DFT results

Compound, Case, Theory, Remark, Result
clean Co(0001) surface, "surface Co atom (bonded to 9 Co, and to N of the adsorbate; 0.4 Å above the adsorbate-free surface's top heavy atom) beside intact adsorbed SiMe3(NMe2), adsorbed at a surface density of 1.19 × 10¹⁴ per cm²", r²SCAN on r²SCAN+rVV10 geometries, -, "initial-state Bader charge of Co (no core hole) 0.16 e; Q_Bader of Co (final state, incl. core-hole charge) 0.05 e; Co local magnetic moment (spin part, ground state) 1.89 μ_B; spin magnetic moment localised on the cobalt site with the core-level vacancy present 0.59 μ_B"
adsorbate-free CoSi₂(111) cut to expose an intact Si-Co-Si sandwich layer, "surface Co atom (bonded to 2 H and 7 Si; 0.3 Å below the adsorbate-free surface's top heavy atom) beside reacted H2 (split into 2 × H (on Co and Si)), adsorbed at a surface density of 0.91 × 10¹⁴ per cm²", r²SCAN on r²SCAN+rVV10 geometries, other products may be lower, "initial-state Bader charge of Co (no core hole) -0.63 e; Q_Bader of Co (final state, incl. core-hole charge) -0.45 e"